DFT results

## hydroxylated monoclinic HfO2 (001) slab, 7.6 bridging OH per nm², 3.8 OH per nm² replaced by Cl, 1.05 nm² cell
r2SCAN+rVV10 results
back bonds broken per computational cell: 0.0

## initially clean rutile TiO2(110) with 3.5 O atoms per nm² each replaced by 2 Br atoms, 1.15 nm² cell
r2SCAN+rVV10 results
remark: sensitive to the slab's thickness
back bonds broken per computational cell: 0.0